compound & symmetry & system & functional & volume [Å³ per atom] \\
\hline
Sc5AlN6 & C2/m & +3% biaxial strain in the (001) plane & PET-OMat-S (machine-learned potential) & 11.6 \\
TiMg & Pm-3m & - & PBEsol & 18.4 \\